DFT results

At the LDA level, tetragonal (P42/nmc) HfO2 with Ta on 3.12% of the cation sites and N on 1.56% of the anion sites (stress-free, one quasi-random Hf31TaO63N cell) (remark: the same calculation in r2SCAN+rVV10 missed its lab check; the cell is held, and may deform if free; functionals disagree widely) shows a mean static relative permittivity at constant strain of 58.0, a minimum principal static dielectric constant (clamped, constant strain) of 18.6, an intermediate principal static κ at fixed strain of 77.0 and a highest principal component of the static clamped-strain permittivity of 78.4. At the r²SCAN level, tetragonal (P42/nmc) Hf0.5Zr0.5O2 with Sn on 6.25% of the cation sites (clamped to the polar phase's (001) plane at -2% biaxial strain, in its own lowest orientation, one quasi-random Hf15Zr15Sn2O64 cell) (remark: the same calculation in r2SCAN+rVV10 missed its lab check; the tetragonal cell is distorted, and is tetragonal only on average) shows a mean static relative permittivity at constant strain of 37.0, a static dielectric constant ε33 along the film normal (fixed strain, 4-fold axis along the normal) of 17.7, a minimum principal static dielectric constant (clamped, constant strain) of 17.7, an intermediate principal static κ at fixed strain of 44.9 and a highest principal component of the static clamped-strain permittivity of 48.5. According to GGA-PBEsol, La/Al co-doped SrTiO3 perovskite (1 La replacing Sr and 1 Al replacing Ti per 4 f.u.) (most stable arrangement found, (110)-oriented film, +2% in-plane biaxial strain, P1 symmetry, pseudocubic a ≤ b, monodomain, clamped-cell response at 0 K) (remark: the same calculation in r2SCAN+rVV10 missed its lab check; functionals disagree on how polar it is; for one orientation of the dopants; the cell is polar, so this may be a frozen ferroelectric's response; omits the quantum motion that keeps real SrTiO3 non-polar) has an average static dielectric constant of 124, a static relative permittivity along the film normal of 89.2, a static relative permittivity along the a axis of 138, a static dielectric tensor component εbb of 94.4 and a static relative permittivity along the c axis of 141. According to HSE06, polar orthorhombic (Pca21) Hf0.5Zr0.5O2 with Sc on 18.8% of the cation sites and compensating vacancies on 4.69% of the O sites (fully relaxed, single Hf13Zr13Sc6O61 SQS) (remark: the polar phase is strongly distorted; a more distorted form of the stress-free polar phase is lower; linear only in small fields) has a mean static relative permittivity at constant strain of 32.7, an εaa(0) at fixed strain, a being the long axis of 23.0, a static dielectric constant along b at fixed strain of 27.1 and a low-frequency dielectric constant along [001], the polar axis, at constant strain of 48.1. At the GGA-PBEsol level, the P21/c monoclinic phase of ZrO2 with Al dopants at 6.25% of cation sites and charge-neutralizing O vacancies at 1.56% of sites (epitaxially strained to the (001) plane of the polar phase at 0% biaxial strain, in its own lowest-energy orientation, single Zr30Al2O63 SQS) (remark: not checked against measurements) shows a mean static relative permittivity at constant strain of 20.0, a static κ normal to the film at fixed strain, long axis out-of-plane, 2-fold axis in-plane of 16.9, a mean high-frequency relative permittivity of 5.19, a minimum principal static dielectric constant (clamped, constant strain) of 16.6, an intermediate principal static κ at fixed strain of 21.3 and a highest principal component of the static clamped-strain permittivity of 22.2. At the r²SCAN level, Ti-substituted HfO2 (monoclinic, P21/c) with a Ti cation fraction of 6.25% (epitaxially strained to the (001) plane of the polar phase at +3% biaxial strain, in its own lowest-energy orientation, single Hf30Ti2O64 SQS) (remark: not checked against measurements) shows a mean static relative permittivity at constant strain of 19.5, an εr,⊥ (static, clamped), long axis and twofold axis in the film's plane of 22.0, a mean high-frequency relative permittivity of 4.65, a minimum principal static dielectric constant (clamped, constant strain) of 16.0, an intermediate principal static κ at fixed strain of 20.3 and a highest principal component of the static clamped-strain permittivity of 22.3. At the r2SCAN+rVV10 level, O-deficient orthorhombic Pca2_1 HfO2 with uncompensated vacancies on 4.69% of the O sites (fully relaxed Hf32O61 supercell) (remark: not checked against measurements) shows a mean static relative permittivity at constant strain of 21.4, a mean high-frequency relative permittivity of 5.33, an εaa(0) at fixed strain, a being the long axis of 19.5, a static dielectric constant along b at fixed strain of 23.1 and a low-frequency dielectric constant along [001], the polar axis, at constant strain of 21.6. According to r²SCAN, polar orthorhombic (Pca21) ZrO2 with N on 3.12% of the anion sites and compensating vacancies on 1.56% of the O sites ((001) epilayer, biaxial strain ε∥ = +2%, cell contents Zr32O61N2) (remark: not checked against measurements) has a mean static relative permittivity at constant strain of 28.3, an out-of-plane static relative permittivity of the film, strain-clamped of 30.1, a mean high-frequency relative permittivity of 5.10, an εaa(0) at fixed strain, a being the long axis of 23.1, a static dielectric constant along b at fixed strain of 31.6 and a low-frequency dielectric constant along [001], the polar axis, at constant strain of 30.1. According to r2SCAN+rVV10 with PBEsol's Born charges and ε∞, a rutile cell of 16 TiO2 formula units with 2 Ti replaced with Al and 1 O atom removed (lowest arrangement found, (101) film strained 50% of the way to the lattice of IrO2, space group Cm, the ideal rutile cell's axes, single domain at 0 K and fixed strain) (remark: this method missed its lab check; the rutile cell can't hold a distortion that may lower it; a very soft mode makes the permittivity uncertain normal to the film; functionals give different space groups; for one orientation of the dopants; the cell is polar, so this may be a frozen ferroelectric's response; undoped rutile TiO2 comes out much too soft) has an average static dielectric constant of 296, a static relative permittivity along the film normal of 530, a static relative permittivity along the a axis of 93.2, a static dielectric tensor component εbb of 85.6 and a static relative permittivity along the c axis of 710. According to LDA, charge-compensated Dy-doped tetragonal ZrO2 (P42/nmc) with Dy on 6.25% of cation sites and vacancies on 1.56% of O sites (fully relaxed, single Zr30Dy2O63 SQS) (remark: the same calculation in r2SCAN+rVV10 missed its lab check) has a mean static relative permittivity at constant strain of 35.8, a minimum principal static dielectric constant (clamped, constant strain) of 23.6, an intermediate principal static κ at fixed strain of 40.1 and a highest principal component of the static clamped-strain permittivity of 43.8. According to LDA, tetragonal (P42/nmc) ZrO2 with Sr on 3.12% of the cation sites and compensating vacancies on 1.56% of the O sites (stress-free, one quasi-random Zr31SrO63 cell) (remark: the same calculation in r2SCAN+rVV10 missed its lab check; functionals disagree widely) has a mean static relative permittivity at constant strain of 41.0, a minimum principal static dielectric constant (clamped, constant strain) of 22.6, an intermediate principal static κ at fixed strain of 50.2 and a highest principal component of the static clamped-strain permittivity of 50.3. At the r²SCAN level, polar orthorhombic (Pca21) HfO2 with Gd on 6.25% of the cation sites and compensating vacancies on 1.56% of the O sites ((001) film, -3% biaxial strain, one Hf30Gd2O63 SQS) (remark: not checked against measurements) shows a mean static relative permittivity at constant strain of 20.1, an out-of-plane static relative permittivity of the film, strain-clamped of 22.3, a mean high-frequency relative permittivity of 4.70, an εaa(0) at fixed strain, a being the long axis of 17.5, a static dielectric constant along b at fixed strain of 20.4 and a low-frequency dielectric constant along [001], the polar axis, at constant strain of 22.3. At the GGA-PBEsol level, anatase TiO2 with 1 Be for Ti and 1 interstitial Be in 8 formula units (lowest arrangement found, stress-free, space group P1, the ideal anatase cell's axes a ≤ b, single domain at 0 K and fixed strain) (remark: the same calculation in r2SCAN+rVV10 missed its lab check; the cell is polar, so this may be a frozen ferroelectric's response) shows an average static dielectric constant of 46.7, a static relative permittivity along the a axis of 57.9, a static dielectric tensor component εbb of 58.7 and a static relative permittivity along the c axis of 23.5. At the HSE06 level, the P21/c monoclinic phase of HfO2 with Gd dopants on 12.5% of cation sites and Nb co-dopants on 12.5% (fully relaxed, single Hf24Gd4Nb4O64 SQS) shows a mean static relative permittivity at constant strain of 19.3, a minimum principal static dielectric constant (clamped, constant strain) of 15.8, an intermediate principal static κ at fixed strain of 19.8 and a highest principal component of the static clamped-strain permittivity of 22.3. At the GGA-PBEsol level, monoclinic ZrO2 (space group P21/c) in which lanthanum substitutes for 12.5% of the cations, filling one by one consecutive cation layers normal to b of the polar phase, and 3.12% of the oxygen sites are left empty to compensate (fully relaxed Zr28La4O62 supercell) shows a mean static relative permittivity at constant strain of 22.6, a minimum principal static dielectric constant (clamped, constant strain) of 19.8, an intermediate principal static κ at fixed strain of 23.3 and a highest principal component of the static clamped-strain permittivity of 24.7. According to r²SCAN, polar orthorhombic (Pca21) HfO2 with Sr on 3.12% of the cation sites and compensating vacancies on 1.56% of the O sites ((111) film at +3% biaxial strain, one quasi-random Hf31SrO63 cell) (remark: not checked against measurements) has a mean static relative permittivity at constant strain of 28.0, an out-of-plane static relative permittivity of the film, strain-clamped of 25.0, a mean high-frequency relative permittivity of 4.61, an εaa(0) at fixed strain, a being the long axis of 21.2, a static dielectric constant along b at fixed strain of 29.1 and a low-frequency dielectric constant along [001], the polar axis, at constant strain of 33.6. At the r2SCAN+rVV10 level, HfO2 (polar orthorhombic, No. 29) doped with La and Ta on 12.5% and 12.5% of the cation sites respectively (fully relaxed, single Hf24La4Ta4O64 SQS) (remark: the polar phase is strongly distorted) shows a mean static relative permittivity at constant strain of 31.5, an εaa(0) at fixed strain, a being the long axis of 21.2, a static dielectric constant along b at fixed strain of 31.5 and a low-frequency dielectric constant along [001], the polar axis, at constant strain of 41.9. At the r²SCAN level, charge-compensated Er-doped tetragonal ZrO2 (P42/nmc) with Er on 6.25% of cation sites and vacancies on 1.56% of O sites (epitaxially strained to the (001) plane of the polar phase at 0% biaxial strain, in its own lowest-energy orientation, single Zr30Er2O63 SQS) (remark: the same calculation in r2SCAN+rVV10 missed its lab check) shows a mean static relative permittivity at constant strain of 52.1, a zero-frequency out-of-plane permittivity, strain-clamped, with in-plane fourfold axis of 69.7, a minimum principal static dielectric constant (clamped, constant strain) of 19.8, an intermediate principal static κ at fixed strain of 61.2 and a highest principal component of the static clamped-strain permittivity of 75.3. According to LDA, charge-compensated Ca-doped tetragonal ZrO2 (P42/nmc) with Ca on 9.38% of cation sites and vacancies on 4.69% of O sites (fully relaxed, single Zr29Ca3O61 SQS) (remark: the same calculation in r2SCAN+rVV10 missed its lab check) has a mean static relative permittivity at constant strain of 33.6, a minimum principal static dielectric constant (clamped, constant strain) of 28.2, an intermediate principal static κ at fixed strain of 32.6 and a highest principal component of the static clamped-strain permittivity of 40.1. According to HSE06, W:Hf0.5Zr0.5O2, tetragonal P42/nmc, 12.5% cation-site substitution with 6.25% cation-site vacancies as charge compensation (fully relaxed, single Zr14Hf12W4O64 SQS) (remark: the same calculation in r2SCAN+rVV10 missed its lab check; the tetragonal cell is distorted, and is tetragonal only on average) has a mean static relative permittivity at constant strain of 28.5, a minimum principal static dielectric constant (clamped, constant strain) of 25.1, an intermediate principal static κ at fixed strain of 27.1 and a highest principal component of the static clamped-strain permittivity of 33.3. At the GGA-PBEsol level, HfO2 in the polar orthorhombic Pca2_1 phase ((111) film, εxx = εyy = -3%) (remark: not checked against measurements) shows a mean static relative permittivity at constant strain of 20.9, an out-of-plane static relative permittivity of the film, strain-clamped of 23.0, a mean high-frequency relative permittivity of 5.16, an εaa(0) at fixed strain, a being the long axis of 18.5, a static dielectric constant along b at fixed strain of 22.6 and a low-frequency dielectric constant along [001], the polar axis, at constant strain of 21.7. At the LDA level, ZrO2, tetragonal, S.G. P42/nmc, 6.25% of cation sites occupied by Si (epitaxially strained to the (001) plane of the polar phase at -3% biaxial strain, in its own lowest-energy orientation, single Zr30Si2O64 SQS) (remark: the same calculation in r2SCAN+rVV10 missed its lab check; the tetragonal cell is distorted, and is tetragonal only on average) shows a mean static relative permittivity at constant strain of 28.8, a static dielectric constant ε33 along the film normal (fixed strain, 4-fold axis along the normal) of 19.6, a minimum principal static dielectric constant (clamped, constant strain) of 19.3, an intermediate principal static κ at fixed strain of 30.2 and a highest principal component of the static clamped-strain permittivity of 37.0. According to GGA-PBEsol, tetragonal (P42/nmc) Hf0.5Zr0.5O2 with Al on 6.25% of the cation sites and compensating vacancies on 1.56% of the O sites (clamped to the polar phase's (001) plane at -2% biaxial strain, in its own lowest orientation, one quasi-random Hf15Zr15Al2O63 cell) (remark: the same calculation in r2SCAN+rVV10 missed its lab check; functionals disagree widely) has a mean static relative permittivity at constant strain of 40.7, a zero-frequency out-of-plane permittivity, strain-clamped, with in-plane fourfold axis of 54.9, a minimum principal static dielectric constant (clamped, constant strain) of 19.8, an intermediate principal static κ at fixed strain of 47.0 and a highest principal component of the static clamped-strain permittivity of 55.2. According to r2SCAN+rVV10, lanthanum and gallium co-doped monoclinic ZrO2 (P21/c) on 6.25% and 6.25% of cation sites respectively, with 3.12% of O sites vacant for charge compensation (fully relaxed, single Zr28La2Ga2O62 SQS) has a mean static relative permittivity at constant strain of 22.4, a minimum principal static dielectric constant (clamped, constant strain) of 18.3, an intermediate principal static κ at fixed strain of 22.8 and a highest principal component of the static clamped-strain permittivity of 26.0.